Computed values

With MACE-MPA-0 (machine-learned potential), we obtain for the (100) orthorhombic HfSnO4 surface (space group #65) (6.7 Å film) a surface energy of 0.76 J/m2.
Calculations on the (010) surface of InScAl2O6 (space group P21/c) (10.3 Å film) with MACE-MPA-0 (machine-learned potential) yield a surface energy of 0.78 J/m2.
Calculations on the (11-20) wurtzite InN surface (space group #186) (3.5 Å film) with PBE+D4 (remark: doubtful: it includes the strain energy of another functional's geometry) yield a surface energy of 1.41 J/m2.
Calculations on the (001) surface of tetragonal LaC2 (space group I4/mmm) (13.1 Å film) with PET-OMat-S (machine-learned potential) yield a surface energy of 0.90 J/m2.
Calculations on the (001) monoclinic GeSiO4 surface (space group #13) (7.0 Å film) with PBEsol (remark: doubtful: it includes the strain energy of another functional's geometry) yield a surface energy of 2.11 J/m2.
Calculations on the (0001) rhombohedral GaP surface (space group #166) (6.4 Å film) with r2SCAN yield a surface energy of 0.93 J/m2. In the lab, GaP (F-43m) shows a surface energy of 2 J/m² (single crystal, (111) face, indentation bend fracture).
With r2SCAN, we obtain for the (100) surface of ZrO2 (space group P42/nmc) (5.4 Å film) a surface energy of 1.87 J/m2. Experimentally, ZrO2 (tetragonal, P42/nmc) has a mean surface energy of 0.9 J/m² (nanostructure, surface enthalpy, nanocrystalline samples, area from XRD crystallite size, oxide melt solution calorimetry).
With PBE+D3, we obtain for the (001) surface of NaBiO2 (space group C2/c) (9.6 Å film) (remark: doubtful: it includes the strain energy of another functional's geometry) a surface energy of 0.55 J/m2.
With PET-OMat-S (machine-learned potential), we obtain for the (100) surface of Pb2SSe (space group Pmmn) (6.5 Å film) a surface energy of 0.53 J/m2.
With MACE-MPA-0 (machine-learned potential), we obtain for the (100) monoclinic Ru5Rh2 surface (space group #12) (8.8 Å film) a surface energy of 2.62 J/m2.
Calculations on the (100) tetragonal NbSiAs surface (space group #129) (10.4 Å film) with PBEsol yield a surface energy of 2.09 J/m2.
Calculations on the (11-20) hexagonal PbS surface (space group #186) (8.2 Å film) with revPBE yield a surface energy of 0.27 J/m2.
With PET-MAD-S 1.6 (machine-learned potential), we obtain for the (010) surface of W3Ge2Si4 (space group C2/m) (9.1 Å film) a surface energy of 1.92 J/m2.
Calculations on the (100) monoclinic Fe4Co surface (space group #12) (10.4 Å film) with CHGNet 0.3.0 (machine-learned potential) yield a surface energy of 1.53 J/m2.
With PET-OMat-S (machine-learned potential), we obtain for the (11-20) WC-type WN surface (5.7 Å film) a surface energy of 1.65 J/m2.
With BLYP, we obtain for the (11-20) rhombohedral IrCu surface (space group #166) (8.0 Å film) (remark: doubtful: it includes the strain energy of another functional's geometry) a surface energy of 1.55 J/m2.